First-principles data

- intermetallic NiPd5Pt2 (I4/mmm, no. 139): r²SCAN magnetisation 0.34 T, spin polarisation at Fermi level -51 %
- K2NaNpO4 (potassium sodium neptunium oxide) (P2/m, no. 10): r²SCAN magnetisation 0.18 T
- Li6Yb(BO3)3 (P2_1/c, no. 14): r²SCAN magnetisation 0.063 T
- CeIn2GaCl6 (cerium indium gallium chloride) (P2_1/c, no. 14): r2SCAN+U magnetisation 0.037 T
- Sc6Ag2CO (Fm-3m): r²SCAN magnetisation 0.16 T, spin polarisation at Fermi level -58 %
- KGdCoO3 (potassium gadolinium cobalt oxide) (Cmcm, no. 63): r2SCAN+U magnetisation 0.47 T
- Eu5O4(SeO3)2I3 (C2/m, no. 12): r²SCAN magnetisation 0.91 T, spin polarisation at Fermi level 99 %
- Sr2HfIrO6 (strontium hafnium iridium oxide) (C2/m, no. 12): r²SCAN magnetisation 0.090 T, spin polarisation at Fermi level -100 %
- C22H18CuLu2N2O18 (P-1): r2SCAN+rVV10 magnetisation 0.019 T
- Mo3CrB4 (Amm2): r²SCAN magnetisation 0.26 T, spin polarisation at Fermi level 8 %
- SrLa3Rh (P63/mmc): r²SCAN magnetisation 0.061 T, spin polarisation at Fermi level 21 %
- Cu2FeO4 (copper iron oxide) (I4_1/amd, no. 141): r2SCAN+U magnetisation 0.61 T, spin polarisation at Fermi level -99 %